First-principles data

The (110) surface of half-Heusler ScNiSb (F-43m) (10.7 Å film) was studied in LDA (remark: doubtful: it includes the strain energy of another functional's geometry), where its surface energy per unit area equals 1.82 J/m2.